Computed values

A neutral antimony-on-bismuth antisite (Sb_Bi) in BiSb3Y4 [Pm-3m, no. 221] (32-atom cell, from the pure elements) was studied in r2SCAN, where its formation energy equals -0.58 eV.
A neutral aluminum-on-magnesium antisite (Al_Mg) in Al3IrMg2 [P6_3/mmc, no. 194] (36-atom cell, from the pure elements) was studied in OFR2 (remark: doubtful: it includes the strain energy of another functional's geometry), where its formation energy equals 0.51 eV.
Within PET-OMat-S (machine-learned potential), a neutral copper-on-nickel antisite (Cu_Ni) (site 2 of 2) in Al4CuNi2Pt [Pmmm, no. 47] (32-atom cell, from the pure elements) is found to have a formation energy of 0.93 eV.
Within MS1, the neutral indium self-interstitial (In_i) in As5B2Ga2In [Cm, no. 8] (30-atom cell, from the pure elements) (remark: doubtful: it includes the strain energy of another functional's geometry) is found to have a formation energy of 1.68 eV.
Within PBEsol, a neutral tin monovacancy (V_Sn) in Nb2Sn [I4/mmm, no. 139] (27-atom cell, Nb-rich) is found to have a formation energy of 3.20 eV.
The neutral hydrogen interstitial (H_i) in lithium hexafluorostannate [P4_2/mnm, no. 136] (36-atom cell, from the pure elements) was studied in BLYP (remark: doubtful: it includes the strain energy of another functional's geometry), where its formation energy equals 1.33 eV.
Within r2SCAN, the neutral gallium self-interstitial (Ga_i) in Ca2Ga7Ge [P-4m2, no. 115] (30-atom cell, from the pure elements) is found to have a formation energy of 2.25 eV.
Within r²SCAN+rVV10, a neutral fluorine monovacancy (V_F) in manganese(II) fluorosulfate [P-3, no. 147] (33-atom cell, from the pure elements) is found to have a formation energy of 3.60 eV.
A neutral Al vacancy (next to 2 As and 2 Sb) in In4Al4As3Sb5 [Fmm2] (32-atom cell, from the pure elements) was studied in LDA (remark: doubtful: it includes the strain energy of another functional's geometry), where its formation energy equals 2.97 eV.
Within PET-OMat-S (machine-learned potential), a neutral tin-on-indium antisite (Sn_In) in AgIn2SnSr [I4mm, no. 107] (25-atom cell, from the pure elements) is found to have a formation energy of 0.10 eV.
A neutral phosphorus-on-copper antisite (P_Cu) (next to 10 Cu and 2 P) in Cu8P [I4/mmm, no. 139] (27-atom cell, P-rich) was studied in PBEsol, where its formation energy equals 0.13 eV.
Within MACE-MPA-0 (machine-learned potential), a neutral aluminum monovacancy (V_Al) (site 4 of 4) in Al8YZr3 [R3m, no. 160] (36-atom cell, from the pure elements) is found to have a formation energy of 1.75 eV.